{"formula": "Ir4Sb4TeS3", "sg": "R3", "xc": "HSE", "lowest photon energy hν with α ≥ 10 μm⁻¹ [eV]": 2.438, "spectral reflectance at 589 nm [%]": 38.49, "refractive index at a wavelength of 589 nm": 4.265, "589 nm extinction coefficient": 0.126, "refractive index at a wavelength of 193 nm": 2.220, "193 nm extinction coefficient": 2.479}
{"formula": "FrKGaAgCl6", "sg": "F-43m", "xc": "r²SCAN", "lowest photon energy hν with α ≥ 10 μm⁻¹ [eV]": 3.537, "spectral reflectance at 589 nm [%]": 11.40, "refractive index at a wavelength of 589 nm": 2.018, "589 nm extinction coefficient": 0.038, "refractive index at a wavelength of 193 nm": 2.013, "193 nm extinction coefficient": 0.388}
{"formula": "Be2Si2PAs3", "sg": "C2", "xc": "TPSS", "lowest photon energy hν with α ≥ 10 μm⁻¹ [eV]": 2.854, "spectral reflectance at 589 nm [%]": 33.22, "refractive index at a wavelength of 589 nm": 3.721, "589 nm extinction coefficient": 0.018, "refractive index at a wavelength of 193 nm": 1.520, "193 nm extinction coefficient": 2.852}
{"formula": "lanthanum yttriate (LaYO3)", "sg": "Pm-3m", "xc": "RS-DDH", "remark": "doubtful: the result may have an error that comes from the set-up or the analysis", "lowest photon energy hν with α ≥ 10 μm⁻¹ [eV]": 4.187, "spectral reflectance at 589 nm [%]": 13.78, "refractive index at a wavelength of 589 nm": 2.181, "589 nm extinction coefficient": 0.000, "refractive index at a wavelength of 193 nm": 2.486, "193 nm extinction coefficient": 1.468}